PET-OMAD-S (machine-learned potential) run on trigonal SrMgAg2Si2 (P-3m1, #164) finished: average volume per atom = 20 Å³/atom